Simulation summary

TaNbC (P3m1, no. 156), Zn interstitial by r²SCAN => binding energy of one added Zn atom -3.96 eV, voltage for one added Zn atom -1.98 V, volume that one added Zn atom takes up 16.8 Å³, change of the cell's net moment with one Zn atom added 0.00 μB
Heusler Au2ZrIn by PBEsol => formation energy -0.51 eV/atom
In6WO12 (R-3, no. 148) by r²SCAN => electronic permittivity by r2SCAN 4.82
CaGa5 (P6/mmm), (11-20) surface by LDA => work function 3.58 eV
Al2GeO4(OH)2 (Pna2_1, no. 33) by r²SCAN => formation energy -2.31 eV/atom
Cu2CdSnSeS3 (Cm, no. 8) by r²SCAN+rVV10 => net magnetic moment 0.00 μB/atom
Lu2PtSi2 (C2/m, no. 12) by r²SCAN => shear modulus 66 GPa, Young's modulus 168 GPa
Cs3Pd2Hg7 (I4/mmm, no. 139) by r²SCAN+rVV10 => density 8.06 g/cm³, energy above competing phases 23 meV/atom, cohesive energy 1.63 eV/atom, states at Fermi level 0.32 per eV per atom